Calculated properties

According to ωB97M-V//r²SCAN+rVV10, the reaction Zr* + 4 F* + 2 NH3(g) → Zr vacancy + ZrF2(NH2)2(g) + 2 HF(g) at a top Zr atom (originally bonded to 6 F; already out on the surface, 6.4 Å from its lattice site) on fluorinated monoclinic ZrO2(-111), with 18.0 F per nm² (in a rebuilt form of the surface, 1.33 nm² cell) (remark: r2SCAN+rVV10 missed its lab check on which materials etch; the surface has many rebuilt forms, and lower ones may exist; the surface is metastable, as it has a lower form) has an overall reaction energy per atom removed of 5.00 eV.
At the RPBE//r²SCAN+rVV10 level, the reaction Ga* + 3 F* + 2 NH3(g) → GaF3(NH3)2(g) at the added Ga atom (originally bonded to 6 F) on (01-12) surface of GaF3 with one extra GaF3 unit (2.01 nm² cell) (remark: not checked against measurements) shows an overall reaction energy per atom removed of -0.98 eV.
At the ωB97M-V//r²SCAN+rVV10 level, the etch reaction YF3(s) + 2 HCOOH(g) → YF(HCOO)2(g) + 2 HF(g) of YF3(s) (Pnma) (remark: only r2SCAN+rVV10 has a lab check's verdict) shows an overall reaction energy per atom removed of 4.19 eV.
According to r²SCAN+rVV10, the reaction Hf* + 4 F* + 3 iPrOH(g) → Hf vacancy + HfF(OiPr)3(g) + 3 HF(g) at a top Hf atom (originally bonded to 6 F) on (100) surface of HfF4 (1.52 nm² cell) (remark: this method missed its lab check on which materials etch) has an overall reaction energy per atom removed of 4.87 eV.
According to HSE06-D3(BJ)//r²SCAN+rVV10, the reaction Cu* + 2 Cl* + Htfac(g) → Cu vacancy + CuCl(tfac)(g) + HCl(g) (tfac = trifluoroacetylacetonate) at a top Cu atom (originally bonded to 4 Cl) on CuCl2(001) (1.67 nm² cell) (remark: r2SCAN+rVV10 missed its lab check on which materials etch; a lower magnetic state may exist; its electronic state is in doubt) has an overall reaction energy per atom removed of 3.35 eV.
At the r²SCAN+rVV10 level, the reaction La* + 3 Cl* + 3 Htfac(g) → La vacancy + La(tfac)3(g) + 3 HCl(g) (tfac = trifluoroacetylacetonate) at a top La atom (originally bonded to 8 Cl) on (10-10) surface of LaCl3 (1.96 nm² cell) (remark: this method missed its lab check on which materials etch) shows an overall reaction energy per atom removed of 3.92 eV.
At the r²SCAN+rVV10 level, the reaction Pd* + 2 Cl* + Hhfac(g) → Pd vacancy + PdCl(hfac)(g) + HCl(g) at a top Pd atom (originally bonded to 4 Cl) on α-PdCl2(110) surface (1.55 nm² cell) (remark: this method missed its lab check on which materials etch) shows an overall reaction energy per atom removed of 4.80 eV.
According to RPBE//r²SCAN+rVV10, the etch reaction ScF3(s) + 2 Hdmae(g) → ScF(dmae)2(g) + 2 HF(g) (dmae = 2-dimethylaminoethoxide) of ScF3(s) (Pm-3m) (remark: only r2SCAN+rVV10 has a lab check's verdict) has an overall reaction energy per atom removed of 2.64 eV.
At the RPBE//r²SCAN+rVV10 level, the reaction Sn* + 4 F* + 4 H2(g) → Sn vacancy + SnH4(g) + 4 HF(g) at a top Sn atom (originally bonded to 5 O and 1 F) on fluorinated rutile SnO2(110) (9.3 F/nm²) (1.29 nm² cell) (remark: r2SCAN+rVV10 missed its lab check on which materials etch; sensitive to the slab's thickness; the last uptake includes an O atom's return to its site) shows an overall reaction energy per atom removed of 3.87 eV.
According to ωB97M-V//r²SCAN+rVV10, the etch reaction LiF(s) + DME(g) → LiF(DME)(g) (DME = 1,2-dimethoxyethane) of LiF(s) (Fm-3m) (remark: only r2SCAN+rVV10 has a lab check's verdict) has an overall reaction energy per atom removed of 1.71 eV.
According to r²SCAN+rVV10, the reaction Al* + 3 F* + Ga(NMe2)3(g) → Al vacancy + AlF2(NMe2)(g) + GaF(NMe2)2(g) at a top Al atom (originally bonded to 6 F) on alpha-AlF3 (01-12), 6-fold coordinated site (1.92 nm² cell) (remark: this method missed its lab check on which materials etch) has an overall reaction energy per atom removed of 5.92 eV.
At the rev-vdW-DF2//r²SCAN+rVV10 level, the reaction Al* + 3 HCl(g) + 2 N2H4(g) → Al vacancy holding 3 H + AlCl3(N2H4)2(g) at a top Al atom (originally bonded to 3 O) on bare α-Al2O3(0001) (1.37 nm² cell) (remark: not checked against measurements) shows an overall reaction energy per atom removed of -3.90 eV.
At the RPBE//r²SCAN+rVV10 level, the reaction Pb* + 2 F* + HNMe2(g) → Pb vacancy + PbF(NMe2)(g) + HF(g) at a top Pb atom (originally bonded to 7 F) on β-PbF2(111) surface (1.35 nm² cell) (remark: r2SCAN+rVV10 missed its lab check on which materials etch; may include a rearrangement of the surface; the vacancy's form may be peculiar to r2SCAN+rVV10) shows an overall reaction energy per atom removed of 3.74 eV.
At the RPBE//r²SCAN+rVV10 level, the etch reaction 1/2 Ga2O3(s) + 3 iPrOH(g) → Ga(OiPr)3(g) + 1.5 H2O(g) of bulk Ga2O3 (C2/m) (remark: only r2SCAN+rVV10 has a lab check's verdict) shows an overall reaction energy per atom removed of 1.05 eV.
According to RPBE//r²SCAN+rVV10, the etch reaction MgO(s) + 2 HCl(g) + en(g) → MgCl2(en)(g) + H2O(g) (en = ethylenediamine) of MgO(s) (Fm-3m) (remark: only r2SCAN+rVV10 has a lab check's verdict) has an overall reaction energy per atom removed of -1.18 eV.
According to RPBE//r²SCAN+rVV10, the reaction In* + 3 F* + 3 NH3(g) → In vacancy + In(NH2)3(g) + 3 HF(g) at a top In atom (originally bonded to 3 O and 3 F) on F-covered bixbyite In2O3(111) with 3.4 F atoms per nm² (1.78 nm² cell) (remark: r2SCAN+rVV10 missed its lab check on which materials etch) has an overall reaction energy per atom removed of 5.54 eV.
At the rev-vdW-DF2//r²SCAN+rVV10 level, the reaction Zr* + 4 F* + iPrOH(g) → ZrF3(OiPr)(g) + HF(g) at the added Zr atom (originally bonded to 6 F) on β-ZrF4(100) carrying one extra ZrF4 formula unit (1.54 nm² cell) (remark: r2SCAN+rVV10 missed its lab check on which materials etch) shows an overall reaction energy per atom removed of 1.66 eV.
According to r²SCAN+rVV10, the reaction Ni* + 2 Cl* + 2 H(Me2amd)(g) → Ni(Me2amd)2(g) + 2 HCl(g) (Me2amd = N,N'-dimethylacetamidinate) at the added Ni atom (originally bonded to 4 Cl) on NiCl2(10-14) with one added NiCl2 unit (1.44 nm² cell) (remark: this method missed its lab check on which materials etch) has an overall reaction energy per atom removed of 1.79 eV.
At the r²SCAN+rVV10 level, the reaction Sr* + 2 F* + en(g) → Sr vacancy + SrF2(en)(g) (en = ethylenediamine) at a top Sr atom (originally bonded to 7 F) on (111) surface of SrF2 (1.29 nm² cell) (remark: not checked against measurements) shows an overall reaction energy per atom removed of 5.35 eV.
At the ωB97M-V//r²SCAN+rVV10 level, the etch reaction MnCl2(s) + H(Me2amd)(g) → MnCl(Me2amd)(g) + HCl(g) (Me2amd = N,N'-dimethylacetamidinate) of MnCl2(s) (R-3m) (remark: only r2SCAN+rVV10 has a lab check's verdict) shows an overall reaction energy per atom removed of 2.82 eV.
According to rev-vdW-DF2//r²SCAN+rVV10, the reaction Sn* + 4 F* + 2 THF(g) → Sn vacancy + SnF4(THF)2(g) at a top Sn atom (originally bonded to 6 F) on (001) surface of SnF4 (1.65 nm² cell) (remark: not checked against measurements) has an overall reaction energy per atom removed of 1.44 eV.
At the rev-vdW-DF2//r²SCAN+rVV10 level, the reaction Fe* + Hhfac(g) → Fe(hfac)(g) + 0.5 H2(g) at the added Fe atom (originally bonded to 4 Fe) on Fe(110) with a single adatom (1.44 nm² cell) (remark: not checked against measurements; another spin state is close in energy) shows an overall reaction energy per atom removed of 2.02 eV.
According to RPBE//r²SCAN+rVV10, the reaction Mg* + 2 Cl* + 2 Hdmae(g) → Mg vacancy + Mg(dmae)2(g) + 2 HCl(g) (dmae = 2-dimethylaminoethoxide) at a top Mg atom (originally bonded to 5 Cl) on (10-14) surface of MgCl2 (1.56 nm² cell) (remark: r2SCAN+rVV10 missed its lab check on which materials etch) has an overall reaction energy per atom removed of 2.70 eV.
According to r²SCAN+rVV10, the reaction Ni* + 2 F* + Zn(C2H5)2(g) → Ni vacancy + NiF(C2H5)(g) + ZnF(C2H5)(g) at a top Ni atom (originally bonded to 5 F) on (110) surface of NiF2 (1.20 nm² cell) (remark: this method missed its lab check on which materials etch; another spin state is close in energy) has an overall reaction energy per atom removed of 5.48 eV.